First-principles data

## barium magnesium silicide BaMgSi (Pnma), (0 0 1)-oriented surface, Ba-terminated, with Si beneath, from the bulk band edges
r2SCAN meta-GGA results
remark: The ionisation energy lies outside the usual range, so it may be wrong
ionization potential: 1.27 eV

## Cd<sub>0.938</sub>Sr<sub>0.062</sub>S (P6<sub>3</sub>mc), random mixed crystal
HSE06 hybrid DFT results
calculated band gap in the presence of spin-orbit coupling: 2.30 eV

## magnesium platinum germanide MgPt<sub>5</sub>Ge (P4/mmm), (0 0 1)-oriented surface, terminated by half a plane of Ge, with 2 Pt beneath
r2SCAN meta-GGA results
direction-averaged surface stress (tensile positive): 0.6 N/m

## Sb<sub>8</sub>Se<sub>9</sub>S<sub>3</sub> (P-1), Se vacancy (V<sub>Se</sub>), crystallographic site 2i, (x, y, z) = (0.02, 0.31, 0.79)
HSE06 hybrid DFT results
remark: further charges may be stable
(2+/0) charge transition level above the VBM: 0.90 eV
(2+/0) charge transition level below the CBM: 0.58 eV

## indium gallium phosphide In<sub>3</sub>GaP<sub>4</sub> (P-43m), vanadium dopant on a Ga site, Δμ at the growth limit of lowest defect ΔH<sub>f</sub>
r2SCAN with HSE06 band edges results
formation energy for E<sub>F</sub> in the middle of the band gap: 1.35 eV

## copper vanadium oxide CuV<sub>2</sub>O<sub>6</sub> (P-1), Cu diffusion via vacancies, ion charge: 2, path: the easiest
r2SCAN on a learned potential's paths results
migration barrier: 0.86 eV

## K<sub>3</sub>BAs<sub>2</sub> (C2/c), (1 1 -1)-oriented surface, K-terminated, with As beneath, from the bulk band edges
HSE06 hybrid DFT results
electron affinity χ: 1.23 eV

## niobium iridium gallium antimonide Nb<sub>2</sub>Ir<sub>2</sub>GaSb (I-42d), Ge dopant on a Sb site (Ge<sub>Sb</sub>), Δμ at the growth limit of lowest defect ΔH<sub>f</sub>
r2SCAN with HSE06 band edges results
formation energy for E<sub>F</sub> in the middle of the band gap: 0.18 eV

## β-Si3N4 (P63/m), Ge on Si's site next to O on N's site
HSE06 hybrid DFT results
remark: the host may rearrange around Ge_Si–O_N(-3); some electrons of Ge_Si–O_N(-3) may be the host's own
spin magnetic moment in the -3 charge state: 0 μ_B

## cadmium zinc telluride Cd<sub>4</sub>ZnTe<sub>5</sub> (R3m), antisite Te on the Zn sublattice (Te<sub>Zn</sub>)
r2SCAN+rVV10 with HSE06 band edges results
(2+/1+) charge transition level above the VBM: 0.03 eV
(2+/1+) charge transition level below the CBM: 1.54 eV
(1+/0) charge transition level above the VBM: 0.29 eV
(1+/0) charge transition level below the CBM: 1.28 eV
(0/1-) charge transition level above the VBM: 1.25 eV
(0/1-) charge transition level below the CBM: 0.32 eV

## SiAs<sub>4</sub>Se<sub>8</sub> (F-43m), (3 1 1)-oriented surface, terminated by half a plane of Se, with Si and 2 As beneath, from the bulk band edges
r2SCAN+rVV10 results
electron affinity χ: 4.57 eV

## wolframite-type FeNbO<sub>4</sub>, (0 1 1)-oriented surface, O-terminated, with Fe beneath
r2SCAN+U results
calculated surface band gap: 2.31 eV

## indium gallium zinc oxide InGaZnO<sub>4</sub> (P2/m), zinc divacancy (V<sub>Zn</sub>–V<sub>Zn</sub>), ordered alloy
r2SCAN meta-GGA results
remark: v_Zn–v_Zn(-4) may not be converged; v_Zn–v_Zn can rearrange into a lower defect
(3-/4-) charge transition level above the VBM: 1.39 eV

## Ca<sub>3</sub>Cu<sub>2</sub>O<sub>4</sub>Br<sub>2</sub> (I4/mmm), (0 0 1)-oriented surface, Br-terminated, with Ca beneath
r2SCAN+rVV10 results
calculated surface band gap: 0.50 eV

## magnesium oxide MgO (Fm-3m), Sc dopant on a Mg site adjacent to a F dopant on an O site (Sc<sub>Mg</sub>–F<sub>O</sub>)
r2SCAN meta-GGA results
remark: at or just beyond a band edge in HSE06
(0/1-) charge transition level above the VBM: 6.06 eV

## Sc<sub>0.625</sub>Y<sub>0.375</sub>VO<sub>4</sub> (I4<sub>1</sub>/amd), random mixed crystal
r2SCAN meta-GGA results
cell volume per atom: 12.3 Å³/atom

## strontium calcium oxide SrCa<sub>5</sub>O<sub>6</sub> (C2/m), Li dopant on a Ca site (Li<sub>Ca</sub>), 4h position, fractional coordinates 0, 0.17, 0.5, optimal growth conditions for forming this defect
r2SCAN with HSE06 band edges results
remark: further charges may be stable
E<sub>f</sub>(q = +1, E<sub>F</sub> = E<sub>VBM</sub>): 2.25 eV
E<sub>f</sub>(q = 0, E<sub>F</sub> = E<sub>VBM</sub>): 1.57 eV
E<sub>f</sub>(q = -1, E<sub>F</sub> = E<sub>VBM</sub>): 2.50 eV

## Y<sub>0.25</sub>In<sub>0.75</sub>TaO<sub>4</sub> (P2/c), random mixed crystal
HSE06 hybrid DFT results
energy gap to the conduction band edge at the zone-boundary point k = (0, 0.5, 0): 5.61 eV
gap from the valence-band maximum to the Γ-point conduction-band edge: 5.64 eV
band gap from the valence band maximum to the conduction band edge near k = (0.28, 0.37, −0.37): 5.74 eV
band gap from the valence band maximum to the conduction band edge near k = (0.28, 0.48, −0.26): 5.79 eV

## strontium aluminum oxide Sr<sub>2</sub>Al<sub>6</sub>O<sub>11</sub> (Pnnm), Er dopant on a Sr site (Er<sub>Sr</sub>), 4g (0.04, 0.15, 0), in the defect's most favourable growth limit
r2SCAN with HSE06 band edges results
remark: further charges may be stable
E<sub>f</sub>(q = +1, E<sub>F</sub> = E<sub>VBM</sub>): -2.63 eV
E<sub>f</sub>(q = -1, E<sub>F</sub> = E<sub>VBM</sub>): 8.68 eV

## iron chromium fluoride FeCrF<sub>5</sub> (P-1), (1 -1 3)-oriented surface, F-terminated, with FeCrF<sub>3</sub> beneath
r2SCAN+U results
Δz of surface F (positive away from the slab center): 0.15 Å

## yttrium aluminum chloride YAl<sub>3</sub>Cl<sub>12</sub> (P3<sub>1</sub>12), (10-10)-oriented surface, terminated by 2 Cl, with 2 Cl (out of YCl<sub>2</sub>), 2 Al, 2 Cl, 2 Cl, 2 Cl and Y<sub>2</sub>Cl<sub>6</sub> beneath, from the bulk band edges
HSE06 hybrid DFT results
ionization potential: 9.33 eV

## zinc-blende GaP (F-43m), S on P's site next to a vacancy of P
HSE06 hybrid DFT results
remark: S_P–v_P can rearrange into a lower defect; v_P can rearrange into a lower defect
binding energy of the complex (Fermi level at the valence band maximum, > 0 is attractive): -0.47 eV

## monoclinic Bi<sub>2</sub>Te<sub>2</sub>O<sub>5</sub>(TeO<sub>3</sub>)<sub>2</sub>, Bi interstitial (Bi<sub>i</sub>)
HSE06 hybrid DFT results
remark: further charges may be stable
(5+/4+) charge transition level above the VBM: 0.72 eV
(5+/4+) charge transition level below the CBM: 3.35 eV
(4+/3+) charge transition level above the VBM: 0.94 eV
(4+/3+) charge transition level below the CBM: 3.13 eV
(3+/1-) charge transition level above the VBM: 2.34 eV
(3+/1-) charge transition level below the CBM: 1.72 eV

## monoclinic HfO<sub>2</sub>, Sc dopant on a Hf site adjacent to a Ba dopant on a Hf site (Sc<sub>Hf</sub>–Ba<sub>Hf</sub>)
r2SCAN meta-GGA results
ΔE relative to the closest pair (lowest found, q = -3, d = 4.54 Å): 0.03 eV